Simulation summary

Crystal  Symmetry  Case  Functional  VBM depth below vacuum [eV]
TiSiC2  No. 156  (11-20) facet, 8.1 Å thick film  DFT (LDA)  4.59